Calculated properties

the Σ19 (116)[1-10] symmetric tilt grain boundary in diamond-cubic Si; DFT-r2SCAN (remark: a lower structure may exist; may depend on the cell's size); shortest distance between two silicon atoms 2.29 angstrom